Computed values

TASK predicts that Al2B3N4P (Imm2, no. 44) has a calculated direct gap Eg,dir of 1.695 eV.
r2SCAN+SOC predicts that KAgZn3O4 (Cm, no. 8) (+2.4% biaxial strain in the (010) plane, other dimensions held) has a calculated direct gap Eg,dir of 0.572 eV.
PBEsol predicts that 2H-copper aluminum oxide (-4.5% uniaxial strain along [1-100], other dimensions held) has a calculated direct gap Eg,dir of 2.313 eV.
HSE06 gives Sr2OBrI (C2/m, no. 12) a calculated direct gap Eg,dir of 4.801 eV.
PBE0 gives ordered MgS0.25Te0.75 (Cm, no. 8) (-2% biaxial strain in the (001) plane) a calculated direct gap Eg,dir of 3.431 eV.
GW (G₀W₀@r2SCAN) gives CuCd2GaSe4 (I-42m, no. 121) (on the lattice of CuHg2GaSe4) a calculated direct gap Eg,dir of 0.743 eV.
WC gives Ge2Si (I-4m2) a calculated direct gap Eg,dir of 0.441 eV.
PBEsol gives K6B2AsP3 (P1) a calculated direct gap Eg,dir of 1.863 eV.